First-principles data

We ran PET-OMat-S (machine-learned potential) on In2NiLa (Cmmm) and found that its formation enthalpy is -0.42 eV per atom.
When TaW3S2Se6 (P3m1) is calculated with PBE+D3(BJ), the formation enthalpy is -0.70 eV per atom.
We ran PBEsol on K2N2O3S3 (Pm) and found that its formation enthalpy is -0.53 eV per atom.
We ran LDA on Cd3SSe2 (Imm2) and found that its formation enthalpy is -0.57 eV per atom.
We ran PBEsol on Nd2FeO4 (I4/mmm) and found that its formation enthalpy is -2.74 eV per atom.
When In2Y3N5 (R-3m) is calculated with MACE-MPA-0 (machine-learned potential), the formation enthalpy is -0.93 eV per atom.
When Ca4AsBiO (I4mm) is calculated with LDA, the formation enthalpy is -1.78 eV per atom.
When iridium dioxide (Pa-3) is calculated with PBEsol, the formation enthalpy is -0.82 eV per atom. Experimentally, IrO2 (tetragonal, P42/mnm) has a formation enthalpy of -242 kJ/mol.